Cs4TiSnCl12 (P4/mmm, tetragonal), at 2 gigapascals
functional: LDA
remark: doubtful
direction-averaged hole mass mh (harmonic mean): 1.235 m₀

GeSi3C4 (P3m1, trigonal), +1.5% strain applied along the [0001] axis
functional: GLLB-SC
direction-averaged hole mass mh (harmonic mean): 0.692 m₀

BaGeO2, 2D sheet
functional: r2SCAN
direction-averaged hole mass mh (harmonic mean): 1.929 m₀

Cd3Mg4O7 (Imm2, orthorhombic), +0.5% strain applied along the [010] axis
functional: mBJ
direction-averaged hole mass mh (harmonic mean): 1.799 m₀